Computed values

| formula | symmetry | theory | workfunction [eV] |
|---|---|---|---|
| CaScAu₂(110) | Fm-3m | r2SCAN+rVV10 | 3.27 |